When tetragonal In<sub>2</sub>Se<sub>2</sub>S (I4<sub>1</sub>md, tetragonal) is calculated with hybrid DFT (HSE06), the net magnetization is 0.00 μ_B/atom.
We ran DFT (r2SCAN) on AlGeTe3 (R-3) and found that its net magnetization is 0.00 μ_B/atom.
We ran DFT (r2SCAN) on SrGa2O4 (P21/c) and found that its net magnetization is 0.00 μ_B/atom.
When cubic MoNb<sub>3</sub> (Pm-3m, cubic) is calculated with DFT (r2SCAN), the net magnetization is 0.00 μ_B/atom.
We ran DFT (r2SCAN) on orthorhombic TcUC<sub>2</sub> (Pnma, orthorhombic) and found that its net magnetization is 0.27 μ_B/atom.
We ran DFT (r2SCAN) on eta-Mn<sub>3</sub>Mo<sub>3</sub>C and found that its net magnetization is 0.41 μ_B/atom.
We ran DFT (r2SCAN) on trigonal Sc<sub>3</sub>SbSe<sub>2</sub> (P-3m1, trigonal) and found that its net magnetization is 0.00 μ_B/atom.
We ran HSE06+D3 on orthorhombic Rb<sub>2</sub>Se<sub>2</sub>O<sub>5</sub> (C222<sub>1</sub>, orthorhombic) and found that its net magnetization is 0.00 μ_B/atom.